DFT results

Q: What does B3LYP-D4/C-PCM with no outer waters give for aqueous [Al(H3SiO4)2(H2O)4]⁺ (octahedral, singlet, ligand bound by 2 O, protonated at O ×6; ligand, in any protonation state: silicate)?
A: The Al–O(ligand) bond length is 1.800 Å, the minimum Al–O(H2O) bond distance is 1.976 Å and the longest Al–OH2 bond length is 1.986 Å.